Calculated properties

## A15 PtTi$_{3}$
DFT (r2SCAN) results
spin polarisation of the current, negative for the minority spin: 14 %
lowest plasma frequency of any direction: 3.15 eV
highest plasma frequency of any direction: 3.15 eV
resistivity times mean free path: 15.3 10⁻¹⁶ Ω m²
resistivity times mean free path, along the best axis: 15.3 10⁻¹⁶ Ω m²
resistivity times mean free path, along the worst axis: 15.3 10⁻¹⁶ Ω m²

## (102) tetragonal AgGa$_{2}$LiTe$_{4}$ surface in I-4
DFT (r2SCAN) results
surface energy: 0.34 J/m²

## Gd2Te3 in Pnma, (101) surface
DFT (r2SCAN) results
remark: perhaps lowered by a distortion
surface energy: 0.47 J/m²

## (331) cubic Cu$_{16}$Mg$_{6}$Si$_{7}$ surface in Fm-3m
DFT (r2SCAN) results
surface energy: 1.27 J/m²

## tetragonal O$_{7}$Sr$_{3}$Ta$_{2}$ in I4/mmm
r2SCAN, from the optical spectrum results
plasma energy of the free electrons: 3.61 eV

## (10-17) rhombohedral lithium metavanadate surface in R-3
DFT (r2SCAN) results
surface energy: 0.47 J/m²

## Sr2RhO4 in I4/mmm
Meep, on r2SCAN results
wire-grid extinction ratio at 248 nm: 20.4 dB
wire-grid transmittance at 248 nm: 53 %

## orthorhombic Ga$_{2}$S$_{5}$Sn$_{2}$ in Pna2$_{1}$, temperature: 300
DFT (PBEsol) results
lattice thermal conductivity along c at 300 K by the Boltzmann equation in PBEsol: 1.19 W/(m K)

## orthorhombic AsGeSe in Pnna, wavelength: 355, thickness: 2000, diameter: 50, bias: 3, gap: HSE06, bands: semilocal
a photodiode's simulation (drift-diffusion, with HSE06's gap and AMSET on r2SCAN's bands) results
photodiode bandwidth: 3.11 GHz
quantum efficiency at 355 nm: 100 %
bandwidth-efficiency product: 3.11 GHz
saturation current density: 160.2 A/cm²

## monoclinic BaS$_{3}$Sn$_{2}$ in P2$_{1}$/m
r2SCAN+rVV10 results
lattice thermal conductivity in its best direction at 300 K by the Boltzmann equation in r2SCAN: 0.99 W/(m K)

## orthorhombic NdPr$_{2}$Si$_{4}$ in Immm
r2SCAN, from the optical spectrum results
plasma energy of the free electrons: 3.03 eV

## orthorhombic La$_{2}$O$_{4}$Zn in Pnma
r2SCANh results
static dielectric constant: 14.2